{"compound": "HfSi3O8", "space_group": "P2", "system": "-0.75% biaxial strain in the (001) plane", "method": "PBE", "effective mass of electrons [m_0]": 0.90}
{"compound": "15R-SiC", "system": "(0001)-plane biaxial strain: +1.2%", "method": "LDA", "effective mass of electrons [m_0]": 0.34, "experiment": "unstrained SiC (15R, R3m): electron mass = 1 m_e"}
{"compound": "LuAgV4O12", "space_group": "P-1, No. 2", "system": "(001)-plane biaxial strain: +0.5%", "method": "PBEsol", "remark": "doubtful", "effective mass of electrons [m_0]": 2.48}
{"compound": "TiSiO4", "space_group": "F-43m, No. 216", "system": "sheared by +1.2% between the [110] and [001] axes", "method": "PW91", "remark": "doubtful", "effective mass of electrons [m_0]": 3.77}